Calculated properties

With DFT-r2SCAN, we obtain for the (21-30) facet of 6H-ZnSe (ZnSe termination above ZnSe) an energy of filled surface states above the top of the valence band of 0.83 eV and a tensile surface stress τ averaged over in-plane directions of 0.1 N/m.

With DFT-HSE06, we obtain for the Ba_Hf-In_Hf complex in baddeleyite-type HfO2 (remark: the host may rearrange around Ba_Hf–In_Hf(-1)) a total magnetisation (charge state -1) of 0 μB.

With r2SCAN with HSE06 band edges, we obtain for the point defect H_i in orthorhombic HoCuS2 (space group Pnma, #62) (at the chemical potential limit most favorable to the defect) an E_form at the VBM (q = +1) of 0.38 eV, an E_form at the VBM (q = 0) of 2.41 eV, an E_form at the VBM (q = -1) of 3.58 eV and an E_form at the VBM (q = -2) of 6.67 eV.

Calculations on the (21-30) facet of wurtzite BeTe (BeTe termination above BeTe) with DFT-r2SCAN yield a change in distance of the outermost Be atoms from the slab midplane on relaxation of -0.54 Å and a change in distance of the outermost Te atoms from the slab midplane on relaxation of 0.12 Å.

With r2SCAN with HSE06 band edges, we obtain for the point defect S_O in cubic Sr(NO3)2 (space group Pa-3, #205) (chemical potential limit: equilibrium with host decomposition phases) (remark: further charges may be stable) an E_form (E_F at midgap) of 9.01 eV.

With r2SCAN+rVV10, we obtain for the (110) surface of SbTeSe3 (space group P21/m) (ending in Se over 2 Se) a work function of 4.8 eV.

With DFT-r2SCAN, we obtain for the dilute point defect Hf_V in tetragonal V8N (space group P42/mnm, #136) a dissolution enthalpy under solute-saturated conditions of 1.05 eV and a volume change ΔV of 8.0 Å³ per solute atom.

With r2SCAN+rVV10, we obtain for VOTe (space group Pmmn) a DOS at the Fermi level (SOC included) of 0.32 per eV per atom.

With r2SCAN+rVV10 with HSE06 band edges, we obtain for the point defect Se_As in monoclinic BaGa2As2 (space group P21/c, #14) (lattice site 4e (0.29, 0.11, 0.97), growth environment where the defect forms most readily) (remark: further charges may be stable) an E_form (E_F at midgap) of 1.32 eV.

Calculations on the point defect Sc_i in spinel MgSc2Se4 (at the chemical potential limit most favorable to the defect) with r2SCAN with HSE06 band edges yield an E_form at the VBM (q = +3) of -3.03 eV, an E_form at the VBM (q = +2) of -1.75 eV, an E_form at the VBM (q = +1) of -0.04 eV, an E_form at the VBM (q = 0) of 1.94 eV and an E_form at the VBM (q = -1) of 4.12 eV.

With DFT-r2SCAN, we obtain for the (111) facet of B32 LiZn (Li termination above Zn) a surface energy of 0.7 J/m2.

Calculations on the point defect Al_Zn in trigonal Ca3Cu2Zn2As4 (space group P-3m1, #164) (at the chemical potential limit most favorable to the defect) with r2SCAN with HSE06 band edges yield an E_form at the VBM (q = +1) of 0.48 eV and an E_form at the VBM (q = 0) of 1.14 eV.

Calculations on the point defect F_Te in cubic ordered Mg0.25Cd0.75Te (space group P-43m, #215) (at the chemical potential limit most favorable to the defect) with r2SCAN+rVV10 with HSE06 band edges yield an E_form (E_F at midgap) of 2.18 eV.

With r2SCAN with HSE06 band edges, we obtain for the point defect Li_Sr in trigonal Sr2Zn2O2SeS (space group P3m1, #156) (growth environment in which the defect forms most readily, lattice site 1b (1/3, 2/3, 0.49)) (remark: further charges may be stable) an E_form (E_F at midgap) of 1.02 eV.

Calculations on the (10-11) facet of hexagonal Th5Bi3 (space group P63/mcm, #193) (half a layer of Th termination above Bi, Th, ThBi, Th, Bi, 2 Th and Bi) with r2SCAN+rVV10 yield a tensile surface stress τ averaged over in-plane directions of 1.8 N/m.

Calculations on the (130) facet of tetragonal Ca4GeSe5 (space group I4, #79) (Ca4GeSe5 termination above Ca4GeSe5) with r2SCAN+rVV10 yield a tensile surface stress τ averaged over in-plane directions of 0.8 N/m.

Calculations on the point defect V_Te in tetragonal ordered CuGa0.5Al0.5Te2 (space group I-4, #82) (at the chemical potential limit most favorable to the defect) with r2SCAN+rVV10 with HSE06 band edges (remark: further charges may be stable) yield an E_form at the VBM (q = +2) of 2.50 eV, an E_form at the VBM (q = +1) of 3.12 eV, an E_form at the VBM (q = 0) of 2.41 eV, an E_form at the VBM (q = -1) of 3.37 eV, an E_form at the VBM (q = -2) of 4.29 eV and an E_form at the VBM (q = -3) of 6.21 eV.

With r2SCAN+rVV10, we obtain for a randomly substituted solid solution of CdTe1−xSex (x = 0.371) (space group F-43m, #216) a mixing energy of 9.1 meV atom⁻¹, a solid-solution interaction parameter W of 0.078 eV per shared site, a mass density of 5.73 g/cm^3 and a relative excess volume V^E/V_Vegard of -0.2 %.

Calculations on interstitial H in FrSc(SeO4)2 (space group P-3) (in equilibrium with the phases into which the crystal would decompose) with r2SCAN with HSE06 band edges yield an E_form (E_F at midgap) of 1.24 eV.

With r2SCAN with HSE06 band edges, we obtain for the point defect Ca_Bi in orthorhombic Ca2AgBiS4 (space group Fmm2, #42) (remark: further charges may be stable) an unpaired-spin count for q = 0 of 1 and an unpaired-spin count for q = -1 of 0.00.

With r2SCAN with HSE06 band edges, we obtain for the point defect Zr_La in orthorhombic Sr2LaGaO5 (space group Fmmm, #69) (at the chemical potential limit most favorable to the defect) an E_form at the VBM (q = +1) of -1.55 eV and an E_form at the VBM (q = -1) of 6.36 eV.

Calculations on the point defect Cl_O in hexagonal Li2O2 (space group P-62m, #189) (on the 2e position, fractional coordinates 0, 0, 0.31) with r2SCAN with HSE06 band edges yield a luminescence band width at 300 K for capture of an electron by the defect with charge 0 of 0.87 eV.

Calculations on the (10-11) facet of rhombohedral ordered GeTe0.5Se0.5 (space group R-3m, #166) (half a layer of Se termination above Ge) with DFT-r2SCAN yield a calculated surface band gap of 0.28 eV.

Calculations on the F_O-V_O complex in hafnon (HfSiO4) with PBE0 yield a binding energy E_b ((F_O-V_O) (q = +3) from F_O (q = +1) + V_O (q = +2), isolated defects minus complex) of 0.27 eV and a binding energy E_b ((F_O-V_O) (q = +1) from F_O (q = +1) + V_O (q = 0), isolated defects minus complex) of 0.48 eV.